4H-SiC, biaxially strained by +2.4% in the (0001) plane, cell otherwise fixed by DFT (PBE) → static dielectric constant κ 11 [measured: unstrained SiC (4H, P63mc): static permittivity = 9.7 (300 K)]
MgZnO2 (space group P3m1), +3% biaxial strain in the (0001) plane, other dimensions held by DFT (PBEsol) → static dielectric constant κ 9